* ZnRbSb2 [#139]: DFT (r2SCAN) theoretical density 5.04 g/cm³, formation energy with respect to competing phases 55 meV per atom, cohesive energy 2.16 eV/atom, N(E_F) 0.29 per eV per atom